Computed values

At the LDA level, a neutral Ni vacancy in NiSe (space group P-3m1) (36-atom cell) shows an electronic DOS in a window of about ±0.4 eV centered on the Fermi energy of 0.891 states/eV per atom.
At the HISS level, selenium incorporated on the sulfur sublattice in LaYPS (space group R3m) (1/7 substitution) shows an electronic DOS in a window of about ±0.4 eV centered on the Fermi energy of 0.293 states/eV per atom.
At the r2SCAN+D3(BJ)-ATM level, the scandium copper oxide ScCu2O4 (space group I41/a) shows an electronic DOS in a window of about ±0.4 eV centered on the Fermi energy of 0.254 states/eV per atom, a spin polarisation near the Fermi level of 89.49 % and a maximum site-projected spin moment of 0.340 μB.
At the r2SCAN level, the vanadium tungsten molybdenum sulfide V2WMoS8 (space group P3m1) shows an electronic DOS in a window of about ±0.4 eV centered on the Fermi energy of 0.154 states/eV per atom, a spin polarisation near the Fermi level of -52.34 % and a maximum site-projected spin moment of 0.945 μB.
According to r2SCAN, Li8NbO6 (space group R-3) (remark: doubtful: a missing or small moment may come from starting with too little spin, or none) has an electronic DOS in a window of about ±0.4 eV centered on the Fermi energy of 0.398 states/eV per atom.
At the MS2 level, Zr3Co2Au (space group P4/mmm) (remark: doubtful: the cells may be in different spin or electronic states, so their differences needn't come from the stated change) shows an electronic DOS in a window of about ±0.4 eV centered on the Fermi energy of 0.800 states/eV per atom.
According to HSE03, TaSi7C8 (space group R3m) has an electronic DOS in a window of about ±0.4 eV centered on the Fermi energy of 0.107 states/eV per atom.
According to LDA, Pt5Ga3 (space group Pbam) has an electronic DOS in a window of about ±0.4 eV centered on the Fermi energy of 0.302 states/eV per atom.
According to LDA, a neutral selenium interstitial in La2AsSe (space group P4/mmm) (32-atom simulation cell) has an electronic DOS in a window of about ±0.4 eV centered on the Fermi energy of 0.318 states/eV per atom.
According to MS-B86bl, Hf4SiN2 (space group Cmcm) has an electronic DOS in a window of about ±0.4 eV centered on the Fermi energy of 0.359 states/eV per atom.
According to r2SCAN, a neutral arsenic interstitial in Sr5Si2As (space group I4/mcm) (32-atom simulation cell) has an electronic DOS in a window of about ±0.4 eV centered on the Fermi energy of 0.253 states/eV per atom.
According to r2SCAN-L, Al substituting for Si (site 1 of 3) in Sr2Pt3GaSi4 (space group C222) (1 in 12) has an electronic DOS in a window of about ±0.4 eV centered on the Fermi energy of 0.384 states/eV per atom.
According to r2SCAN+SOC, selenium incorporated on the nitrogen sublattice (site 1 of 2) in Al5N4As (space group Cm) (1/12 substitution) has an electronic DOS in a window of about ±0.4 eV centered on the Fermi energy of 0.097 states/eV per atom.
At the r2SCAN+SOC level, a neutral palladium vacancy defect in calcium rhodium palladium nitride Ca2RhPdN (space group P4/mmm) (40-atom simulation cell) (remark: doubtful: the average over energy may be far from the value at the Fermi level itself, and can even change the other way) shows an electronic DOS in a window of about ±0.4 eV centered on the Fermi energy of 0.402 states/eV per atom.
At the mBEEF level, yttrium incorporated on the barium sublattice in barium strontium indium oxide Ba2SrInO (space group P4/mmm) (1/12 substitution) shows an electronic DOS in a window of about ±0.4 eV centered on the Fermi energy of 0.592 states/eV per atom.
According to r2SCAN+SOC, a neutral interstitial hydrogen atom in strontium silicide SrSi2 (space group R-3m) (24-atom simulation cell) has an electronic DOS in a window of about ±0.4 eV centered on the Fermi energy of 0.204 states/eV per atom.